Computed values

Formula  Case  Theory  Remark  Eth (thermochemical, 0 K) [eV]
the gas-phase dissociative electron attachment e⁻ + TaCl(NH2) → TaCl⁻ + NH2  -  r2SCAN-D4//ωB97X-D3(BJ)  not checked against measurements; a ground state's spin is unsure  3.53
gas-phase dissociative ionization e⁻ + SiH2(OMe)2 → SiH2(OMe) + OCH3⁺ (rearranged) + 2 e⁻  -  r2SCAN-D4//ωB97X-D3(BJ)  not checked against measurements  12.12
dissociative attachment process e + AsClBr2 → Cl + AsBr2⁻ in the gas phase  -  CCSD(T)//ωB97X-D3(BJ)  not checked against measurements; a ground state's spin is unsure  1.11
NiH + Cl⁺ + 2e⁻ channel in the electron ionization of gas-phase NiHCl  -  r2SCAN-D4//ωB97X-D3(BJ)  not checked against measurements  16.73
gas-phase dissociative ionization e⁻ + CoCp(CO)2 → CoCp(CO) + CO⁺ + 2 e⁻  -  r2SCAN-D4//ωB97X-D3(BJ)  not checked against measurements; the double hybrid and the other functionals disagree  15.79
gas-phase negative ion formation via e⁻ + SnCl(OH)3 → Sn(OH)3 + Cl⁻  -  CCSD(T)//ωB97X-D3(BJ)  not checked against measurements  0.27
gas-phase ion-pair formation e⁻ + As(OMe)2 → As(OMe)⁻ + OCH3⁺ (rearranged) + e⁻  -  PBE0-D3(BJ)//ωB97X-D3(BJ)  not checked against measurements  9.40
gas-phase dissociative ionization e⁻ + Hf(NEtMe)3 → Hf(NEtMe)2 + NEtMe⁺ (rearranged) + 2 e⁻  -  r2SCAN-D4//ωB97X-D3(BJ)  not checked against measurements  9.44
the gas-phase dissociative electron attachment e⁻ + SiMe2(SiMe3) → SiMe(SiMe3)⁻ + CH3  -  PBE0-D3(BJ)//ωB97X-D3(BJ)  not checked against measurements  1.85
the gas-phase dissociative ionization e⁻ + SiOBr → SiBr + O⁺ + 2 e⁻  -  r2SCAN-D4//ωB97X-D3(BJ)  not checked against measurements  19.51
the gas-phase dissociative electron attachment e⁻ + hmds → (CH3)2SiNSi(CH3)3 + CH3⁻  parent molecule: bis(trimethylsilyl)aminyl radical  B2GP-PLYP-D3(BJ)//ωB97X-D3(BJ)  not checked against measurements  1.51
dissociative attachment process e + SiF2BrI → F + SiFBrI⁻ in the gas phase  -  r2SCAN-D4//ωB97X-D3(BJ)  not checked against measurements  3.52
CI2⁺ + Cl + 2e⁻ channel in electron ionization of gaseous CClI2  -  PBE0-D3(BJ)//ωB97X-D3(BJ)  not checked against measurements  11.31
Rh⁻ formation from gaseous Rh(O2CH) by electron attachment with loss of neutral O2CH  -  CCSD(T)//ωB97X-D3(BJ)  not checked against measurements; an atom's spin-orbit lowering may be too small  2.69
the gas-phase dissociative electron attachment e⁻ + Nb(NH2)5 → Nb(NH2)4 + NH2⁻  -  ωB97M-V//ωB97X-D3(BJ)  not checked against measurements  2.02
dissociative attachment process e + BCl3(PH3) → Cl + BCl2(PH3)⁻ in the gas phase  -  CCSD(T)//ωB97X-D3(BJ)  not checked against measurements  3.44
the gas-phase dissociative electron attachment e⁻ + HfCp2Cl2 → HfCp2Cl + Cl⁻  -  r2SCAN-D4//ωB97X-D3(BJ)  not checked against measurements  1.03
the gas-phase dissociative ionization e⁻ + BMe(OMe) → B(OMe) + CH3⁺ + 2 e⁻  -  CCSD(T)//ωB97X-D3(BJ)  not checked against measurements  12.08
dissociative attachment process e + YOF → O + YF⁻ in the gas phase  -  B2GP-PLYP-D3(BJ)//ωB97X-D3(BJ)  not checked against measurements  6.04
gas-phase dissociative electron attachment e⁻ + iPr-fmd → (CH3)2CHNCHNC(CH3)2⁻ + H  parent molecule: the neutral radical of the N,N'-diisopropylformamidinato ligand  CCSD(T)//ωB97X-D3(BJ)  not checked against measurements  1.54
MoHCl2 + H⁺ + 2e⁻ channel in the electron ionization of gas-phase MoH2Cl2  -  PBE0-D3(BJ)//ωB97X-D3(BJ)  not checked against measurements  16.04
gas-phase dissociative ionization e⁻ + AlCl2(Me-amd) → AlCl(Me-amd)⁺ + Cl + 2 e⁻  Me-amd: N,N'-dimethylacetamidinato  PBE0-D3(BJ)//ωB97X-D3(BJ)  not checked against measurements  10.84
gas-phase dissociative ionization e⁻ + Mo(acac)2 → Mo(acac)⁺ + acac + 2 e⁻  acac: acetylacetonato  r2SCAN-D4//ωB97X-D3(BJ)  not checked against measurements  10.78
gas-phase ionizing electron–InCl2(OSiH3) collision yielding InCl2 + SiH3O⁺ + 2e (fragment ion rearranged)  -  r2SCAN-D4//ωB97X-D3(BJ)  not checked against measurements  9.82
electron-induced dipolar dissociation of gaseous SiFCl2I into Cl⁻ and SiFClI⁺  -  CCSD(T)//ωB97X-D3(BJ)  not checked against measurements  8.93
the gas-phase ion-pair formation e⁻ + TeOF → TeO⁺ + F⁻ + e⁻  -  CCSD(T)//ωB97X-D3(BJ)  not checked against measurements  9.53
SeS(g) + e⁻ → Se⁻(g) + S(g)  -  PBE0-D3(BJ)//ωB97X-D3(BJ)  not checked against measurements  1.98
dissociative attachment process e + FeOF2 → O + FeF2⁻ in the gas phase  -  PBE0-D3(BJ)//ωB97X-D3(BJ)  not checked against measurements; the double hybrid and the other functionals disagree  0.75
SiFBr⁺ + O + 2e⁻ channel in electron ionization of gaseous SiOFBr  -  B2GP-PLYP-D3(BJ)//ωB97X-D3(BJ)  not checked against measurements  15.15
Mo(NH2) + F⁺ + 2e⁻ channel in the electron ionization of gas-phase MoF(NH2)  -  ωB97M-V//ωB97X-D3(BJ)  not checked against measurements; a structure keeps a stray imaginary mode  23.01
dissociative attachment process e + AlCl2(OH) → Cl + AlCl(OH)⁻ in the gas phase  -  PBE0-D3(BJ)//ωB97X-D3(BJ)  not checked against measurements  3.03
gas-phase dissociative electron attachment e⁻ + AlH(SMe) → Al(SMe)⁻ + H  -  B2GP-PLYP-D3(BJ)//ωB97X-D3(BJ)  not checked against measurements  1.46